Computed values

alpha-Sr2CrO4 (I4/mmm), (001) surface, 6.3 Å film / PBEsol / net magnetic moment μ: 0.28 Bohr magnetons per atom
Fe₄NiPt₅Cu₂ (I4/mmm) / PBEsol / net magnetic moment μ: 1.10 Bohr magnetons per atom
RbCo₂Se₂ (I4/mmm) / PBEsol / net magnetic moment μ: 0.35 Bohr magnetons per atom
LiTiSi₂O₆(110) surface (C2/c), 12.6 Å thick film / HSEsol / net magnetic moment μ: 0.10 Bohr magnetons per atom
Fe2NiW (P4/mmm) / r²SCAN (remark: doubtful: the cells may be in different spin or electronic states, so their differences needn't come from the stated change) / net magnetic moment μ: 0.51 Bohr magnetons per atom
TiNbI₆ (C2/m) / r2SCAN+D3(BJ) / net magnetic moment μ: 0.08 Bohr magnetons per atom
CaLa₂RhO₆ (R-3) / TM / net magnetic moment μ: 0.10 Bohr magnetons per atom
ScHfCo₂(110) surface (P4/mmm), 6.6 Å thick film / LDA / net magnetic moment μ: 0.00 Bohr magnetons per atom
CoPt₂Ni₄, (100) surface slab, ≈8-Å-thick layer with the outermost Pt substituted by Fe, indices in the ordered crystal's lattice basis / r²SCAN / net magnetic moment μ: 1.21 Bohr magnetons per atom
Fe2GeSi (P4/mmm), (110) surface, 3.9 Å film / PBEsol+SOC / net magnetic moment μ: 0.70 Bohr magnetons per atom
CoNiCu₃Al₅ (P4mm) / HSEsol / net magnetic moment μ: 0.08 Bohr magnetons per atom
CeCo₂Ge₂(100) surface (I4/mmm), 4.0 Å thick film / PBEsol (remark: doubtful) / net magnetic moment μ: 0.00 Bohr magnetons per atom